Q: What does r²SCAN+rVV10 give for a 5-atom Rh nanocluster on β-Si<sub>3</sub>N<sub>4</sub>(10-10) whose surface holds 4.5 NH<sub>2</sub> and 4.5 NH per nm² (most stable isomer lying flat on the surface) (remark: may include a change of the surface itself; the flat form isn't level)?
A: The shortest Rh-Rh distance in the cluster is 2.33 Å, the shortest distance to a surface N atom is 2.04 Å, the Bader charge transfer from the cluster to the support (positive when the cluster loses electrons) is -0.42 e, the cluster net spin magnetic moment from Hirshfeld analysis is 2.8 μB and the cluster adhesion energy referenced to the unrelaxed gas-phase cluster in its supported shape (positive means bound) is 3.35 eV.

Task: estimate the r²SCAN+rVV10 result for the reaction OH* + PhPO3H2 → C6H6O3P* + H2O (PhPO3H2 = phenylphosphonic acid) on methylated amorphous SiO2 (a model of SiOCH), with 2.8 Si-CH3 and 1.4 OH per nm² (1.45 nm² cell) (remark: not checked against measurements; one patch of a glass that a learned potential made; the slab may have a lower form).
Answer: net reaction energy with reactants and products at infinite separation -0.54 eV

Q: What does r²SCAN+SOC + Boltzmann transport with a constant mean free path give for ZrPdSi in Pnma (r²SCAN meta-GGA geometry, axes labelled c, a, b from longest to shortest) (remark: not checked against measurements; its Fermi surface is small, so slight doping could change this greatly)?
A: The transverse ordinary magnetoresistance Δρ/ρ<sub>0</sub> (three-axis mean, B × mean free path = 100 T·nm) is 6.4 %, the transverse ordinary magnetoresistance Δρ/ρ<sub>0</sub> (three-axis mean, B × mean free path = 1000 T·nm) is 160 %, the orbital Δρ<sub>∥</sub>/ρ<sub>0</sub> averaged over three axes at Bℓ = 100 T·nm is 0.80 % and the orbital Δρ<sub>∥</sub>/ρ<sub>0</sub> averaged over three axes at Bℓ = 1000 T·nm is 8.8 %.

Task: estimate the r²SCAN result for the 24 Zn atoms in a-InGaZnO<sub>4</sub> (cooling rate 270 K/ps) (defect-free, melt-quenched sample 5) (remark: such values missed their lab check; a learned potential made the glass).
Answer: mean absolute ⁶⁷Zn quadrupolar coupling constant C_Q over all sites 22.4 MHz, ⁶⁷Zn QCC C_Q (mean magnitude over the 21 atoms with oxygen coordination number 4) 22.4 MHz and ⁶⁷Zn QCC C_Q (mean magnitude over the 3 atoms with oxygen coordination number 5) 22.8 MHz

Task: estimate the HSE06 on r²SCAN+rVV10 geometries result for polar orthorhombic (Pca21) ZrO<sub>2</sub> with Ba on 3.12% of the cation sites and compensating vacancies on 1.56% of the O sites ((001) film, ε<sub>xx</sub> = ε<sub>yy</sub> = -2%, single SQS cell (Zr<sub>31</sub>BaO<sub>63</sub>)) (remark: not checked against measurements).
Answer: calculated band gap E<sub>g</sub> (counting any defect levels) 5.36 eV

Q: What does RPBE ΔSCF on r²SCAN+rVV10 geometries give for a Br atom (bonded to Sb; one of 3 alike) of gaseous antimony tribromide (SbBr3) (molecule in isolation) (remark: its lab check passed, but lacked some of these elements)?
A: The Br 3d5/2 binding energy (referenced to the vacuum level, calibrated to one measured line) is 75.77 eV and the Br 3d5/2 core-level shift with respect to H-bound Br in gaseous HBr is -1.59 eV.

Task: estimate the PBE0-D3(BJ)/SMD//B3LYP-D4 result for the aqueous cleavage of the Si-N bond of Si(OH)3-NHSiH3 (a cluster model of silicon nitride) by H2O2 (keeping its O-O bond) (3 extra explicit H2O, [etchant] = 1 M, associative pathway) (remark: this method missed its lab check; the change with temperature is unreliable; ωB97M-V's Si-N barriers are far below those from measured etch rates).
Answer: log10(k<sub>Eyring</sub>/s⁻¹) per bond at 80 °C with 1 mol/L etchant -1.4

Task: estimate the ωB97M-V//ωB97X-D3(BJ) result for the gas-phase ion-pair formation e⁻ + AlH2(hmds) → AlH(hmds)⁺ (rearranged) + H⁻ + e⁻ (hmds: bis(trimethylsilyl)amido) (remark: not checked against measurements).
Answer: thermodynamic energy threshold E<sub>thr</sub> at 0 K 8.39 eV

Q: What does PBEsol give for HfO<sub>2</sub> (Pca2₁) doped with Ce at 9.38% of the cation sublattice (fully relaxed, single Hf<sub>29</sub>Ce<sub>3</sub>O<sub>64</sub> SQS)?
A: The cell length a is 5.256 Å, the cell length b is 5.059 Å and the c-axis length is 5.087 Å.

Task: estimate the TASK on r²SCAN geometries result for heavily doped SiGe (F-43m) with 1.56% substitution of Ge by Tl ([Tl] = 3.7×10²⁰ cm⁻³) (atomically ordered alloy, neutral dopants on a regular lattice, r2SCAN cell of the dopant-free crystal, SOC off) (remark: not checked against measurements).
Answer: number of free holes per dopant atom 1

Task: estimate the ωB97X-D3(BJ) result for the product complex of the gas-phase silylation Cu(Me-amd) + Si2H6 → Cu(SiH3) + SiH3N(C(CH3)(NCH3))(CH3) (singlet; Me-amd: N,N'-dimethylacetamidinate).
Answer: entropy relative to the separated reactants at 298 K and 1 bar -165.3 J/(mol K), Cu–Si bond length (additional bond between the reactants) 2.70 Å, Mayer bond order (MBO) of the additional Cu–Si bond linking the reactants 0.14 and Hirshfeld fragment charge (first reactant) 0.26 e

Q: What does rev-vdW-DF2 give for the reaction CuCl* + SiH3* → Cu* + SiH3Cl* on Cu(111) (remark: this method missed its lab check; the saddle is only one stage's, and another may be higher; DFT didn't follow the whole path)?
A: The activation energy relative to the separately adsorbed reactants is 0.56 eV.

Q: What does HSE06 ΔSCF give for a Si atom (bonded to 4 O at 1.58 to 1.71 Å; 2.3 Å from the defect's centre; 0.9 Å into the amorphous SiO2 from the interface) at interstitial H (charge +1; 1.7 Å into the amorphous SiO2 from the interface) in a stack of amorphous HfO2 on amorphous SiO2 (remark: atoms' shifts narrowly missed their lab check; one small model of the interface; the frozen core made Si's shifts 12% too large in test molecules)?
A: The Si 2p CLS vs. the same atom with the defect absent is 1.09 eV.

Q: What does G0W0@r²SCAN + r²SCAN+rVV10 relaxation energies give for Mo replacing Ge (Mo<sub>Ge</sub>) in cristobalite-like GeSe<sub>2</sub> in I-42d (remark: less sure for a partly filled d or f shell; a charge may not be stable; not converged with the cell's size; not checked against measurements)?
A: The trap level E<sub>t</sub> − E<sub>v</sub> (1+/2+) is 0.12 eV.

Q: What does PBEsol give for substitutional vanadium in Ta in Im-3m (remark: this method missed its lab check)?
A: The formation energy change ΔE<sub>form</sub> for a -1.5% hydrostatic change in cell volume is -83 meV, the formation energy change ΔE<sub>form</sub> for a +1.5% hydrostatic change in cell volume is 79 meV, the E<sub>f</sub>(ε) − E<sub>f</sub>(0) for biaxial strain ε = -2% in the (110) plane is -125 meV, the E<sub>f</sub>(ε) − E<sub>f</sub>(0) for biaxial strain ε = +2% in the (110) plane is 84 meV, the strain-induced shift in formation energy, uniaxial stress along [100], ε = -1% is -16 meV and the strain-induced shift in formation energy, uniaxial stress along [100], ε = +1% is 13 meV.

Q: What does PBE0-D3(BJ) give for the gas-phase reaction Mo(O)Me4 → Mo(O)Me3 + Me?
A: The reactant Mo-C distance to the leaving group is 2.195 Å, the total Wiberg-Mayer bond index to the leaving ligand is 0.76, the relaxed force constant of the bond that breaks is 180 N/m, the q<sub>Bader</sub>(leaving ligand) in the reactant is -0.32 e and the electronic bond dissociation energy without fragment relaxation is 254 kJ/mol.